{"formula": "AuSr6Ba2", "sg": "Fm-3m", "xc": "GGA-PBEsol", "compression modulus [GPa]": 14}
{"formula": "RhFeTi4", "sg": "P4/mmm", "xc": "GGA-PBEsol", "compression modulus [GPa]": 171}